With HSE06 hybrid DFT, we obtain for Ca7Mn16BeAs16 [Pm] a theoretical band gap of 1.52 eV.
Calculations on MgSnTaS6 [#149] with r2SCAN meta-GGA yield a volume of 22.1 Å³ per atom.
With r2SCAN meta-GGA, we obtain for Mg4NiRh6As6 [#229] a density of 7.74 g/cm³, an energy above competing phases of 25 meV/atom, a cohesive energy of 4.25 eV/atom and a states at Fermi level of 0.29 per eV per atom.
Calculations on Ba2Mg4Ir3 [#139] with r2SCAN+rVV10 yield a density of 7.69 g/cm³, a cohesive energy of 4.02 eV/atom and a states at Fermi level of 0.463 per eV per atom.
Calculations on LiCuZnSiS4 [#113] with HSE06 hybrid DFT yield a theoretical band gap of 1.17 eV.
With r2SCAN meta-GGA, we obtain for Zr8N9 [#164] an energy above competing phases of 67 meV/atom and a states at Fermi level of 0.23 per eV per atom.
With HSE06 hybrid DFT, we obtain for NaAg16Hg6RuSi8O32 [#5] a theoretical band gap of 1.43 eV.
With r2SCAN meta-GGA, we obtain for the (01-1) surface of Cs4Li4Cu2Ga2Se5S3 [P1] a surface energy of 0.39 J/m².